Computed values

| formula | space group | system | functional | remark | result |
|---|---|---|---|---|---|
| monoclinic GaPoBr | P2_1/c, monoclinic | Zn substituting for Ga | r2SCAN+rVV10 with HSE06 band edges | further charges may be stable | unpaired electrons (charge 0) 1; unpaired electrons (charge -1) 0.00 |
| monoclinic ordered Mg0.75Zn0.25O | Cm, monoclinic | interstitial O | r2SCAN with HSE06 band edges | - | unpaired electrons (charge +1) 1; unpaired electrons (charge 0) 0.00; unpaired electrons (charge -1) 1; unpaired electrons (charge -2) 0.00 |